{"formula": "hafnium nickel arsenide (HfNi4As4)", "sg": "C2/m, no. 12", "xc": "r2SCAN+rVV10", "formation energy [eV/atom]": -0.34}